r2SCAN with independent particles and HSE06's gap run on Pb4La2O7 in #2 finished: Abbe number = 15.1, spread of the absorption onset energy E_onset between polarisations = 0.14 eV, electronic contribution to the relative permittivity at the independent-particle level = 4.56, maximum theoretical power conversion efficiency (PCE) of a solar absorber layer 500 nm thick = 1.2 %, α(589 nm) = 0.00 per μm
r2SCAN+rVV10 with independent particles and HSE06's gap run on Mg3ZnO4 in Pm-3m finished: Abbe number = 51.2
r2SCAN with independent particles and HSE06's gap run on Ba2SeO5 in #62 finished: Abbe number = 48.9, spread of the absorption onset energy E_onset between polarisations = 0.52 eV, electronic contribution to the relative permittivity at the independent-particle level = 3.51, maximum theoretical power conversion efficiency (PCE) of a solar absorber layer 500 nm thick = 0.0 %, α(589 nm) = 0.00 per μm
r2SCAN+rVV10 with independent particles and HSE06's gap run on SiTeS in #14 finished: Abbe number = 8.8, spread of the absorption onset energy E_onset between polarisations = 0.23 eV, electronic contribution to the relative permittivity at the independent-particle level = 6.10, maximum theoretical power conversion efficiency (PCE) of a solar absorber layer 500 nm thick = 6.5 %, α(589 nm) = 0.00 per μm